* TeSe₂ (space group C2): r2SCAN and r2SCAN+rVV10 refractive index n for polarisation along θ = 69° from z, φ = 180° from x 3.625, refractive index for light polarized along the b axis 3.629, refractive index n for polarisation along θ = 21° from z, φ = 0° from x 4.616
* Sr₇CaPd₂O₁₂ (strontium calcium palladium oxide) (space group R32): r2SCAN meta-GGA n (E ⊥ c) 2.105, refractive index for polarisation parallel to the c-axis 2.167
* InGaSnF₆ (indium gallium tin fluoride) (space group P3m1): r2SCAN meta-GGA n (E ⊥ c) 1.801, refractive index for polarisation parallel to the c-axis 1.729
* CuAlP₂Se₆ (space group R3): r2SCAN and r2SCAN+rVV10 n (E ⊥ c) 3.066, refractive index for polarisation parallel to the c-axis 2.237
* Sm₃WO₆(BO₃) (space group P6₃): r2SCAN meta-GGA n (E ⊥ c) 2.029, refractive index for polarisation parallel to the c-axis 2.052
* Hf₂TiPd₄Sb₄ (hafnium titanium palladium antimonide) (space group I4̄2m): r2SCAN meta-GGA n (E ⊥ c) 4.282, refractive index for polarisation parallel to the c-axis 4.183
* Sr₁₀O(PO₄)₆ (space group P3): r2SCAN meta-GGA n (E ⊥ c) 1.666, refractive index for polarisation parallel to the c-axis 1.667
* Bi₄MgO₈ (bismuth magnesium oxide) (space group P1): r2SCAN meta-GGA refractive index n for polarisation along θ = 80° from z, φ = 30° from x 2.305, refractive index n for polarisation along θ = 80° from z, φ = −62° from x 2.418, refractive index n for polarisation along θ = 14° from z, φ = 165° from x 2.569
* SrGa₂As₂O₇ (space group R32): r2SCAN meta-GGA n (E ⊥ c) 1.787, refractive index for polarisation parallel to the c-axis 1.682
* Ag₂AlBS₄ (space group I4̄): r2SCAN meta-GGA n (E ⊥ c) 2.493, refractive index for polarisation parallel to the c-axis 2.395
* BaB₄S₇ (space group Pmn2₁): r2SCAN meta-GGA refractive index for light polarized along the a axis 2.427, refractive index for light polarized along the b axis 2.423, refractive index for polarisation parallel to the c-axis 2.458
* Li2BeSiO4 (space group Pc): r2SCAN meta-GGA refractive index n for polarisation along θ = 4° from z, φ = 0° from x 1.624, refractive index for light polarized along the b axis 1.635, refractive index n for polarisation along θ = 86° from z, φ = 180° from x 1.640; vs lab value: refractive index 1.622 (liberite, at 589 nm, least principal value)
* LaCuO3 (space group Ama2): r2SCAN meta-GGA refractive index for light polarized along the a axis 2.809, refractive index for light polarized along the b axis 2.424, refractive index for polarisation parallel to the c-axis 2.173
* La₃InO₆ (lanthanum indium oxide) (space group Cmc2₁): r2SCAN meta-GGA refractive index for light polarized along the a axis 2.024, refractive index for light polarized along the b axis 2.043, refractive index for polarisation parallel to the c-axis 2.085
* SiP₂Se₆ (space group R3): r2SCAN and r2SCAN+rVV10 n (E ⊥ c) 3.130, refractive index for polarisation parallel to the c-axis 2.320
* C14H20Cl2N2Na2O7S2 (space group C2): r2SCAN meta-GGA refractive index for light polarized along the b axis 1.604, refractive index n for polarisation along θ = 39° from z, φ = 180° from x 1.641, refractive index n for polarisation along θ = 51° from z, φ = 0° from x 1.705
* lizardite-1T (Mg₃Si₂O₅(OH)₄): r2SCAN and r2SCAN+rVV10 n (E ⊥ c) 1.567, refractive index for polarisation parallel to the c-axis 1.561; vs lab value: Mg3Si2O5(OH)4 (antigorite): refractive index 1.57 (single crystal, at 589 nm, mean index); Mg3Si2O5(OH)4 (serpentine): refractive index 1.56 (at 589 nm, single value for birefringent mineral)
* Ba₃SnO₄ (barium tin oxide) (space group Pmn2₁): r2SCAN meta-GGA refractive index for light polarized along the a axis 2.228, refractive index for light polarized along the b axis 2.093, refractive index for polarisation parallel to the c-axis 2.092
* Ag₃Ga₂AlSe₆ (silver gallium aluminum selenide) (space group I4̄): r2SCAN meta-GGA n (E ⊥ c) 2.683, refractive index for polarisation parallel to the c-axis 2.641
* Ca₃ZnAl₄O₁₀ (calcium zinc aluminum oxide) (space group Pca2₁): r2SCAN meta-GGA refractive index for light polarized along the a axis 1.715, refractive index for light polarized along the b axis 1.720, refractive index for polarisation parallel to the c-axis 1.714
* potassium plumbate (K₂PbO₃) (space group Cmc2₁): r2SCAN meta-GGA refractive index for light polarized along the a axis 1.735, refractive index for light polarized along the b axis 1.799, refractive index for polarisation parallel to the c-axis 2.010
* ScNbIr₂Sb₂ (scandium niobium iridium antimonide) (space group Pmn2₁): r2SCAN meta-GGA refractive index for light polarized along the a axis 4.004, refractive index for light polarized along the b axis 3.984, refractive index for polarisation parallel to the c-axis 3.993
* AgMg₂InSe₄ (silver magnesium indium selenide) (space group I4̄2m): r2SCAN and r2SCAN+rVV10 n (E ⊥ c) 2.376, refractive index for polarisation parallel to the c-axis 2.344
* rubidium hydroxide (RbOH) (space group Cmc2₁): r2SCAN meta-GGA refractive index for light polarized along the a axis 1.572, refractive index for light polarized along the b axis 1.571, refractive index for polarisation parallel to the c-axis 1.577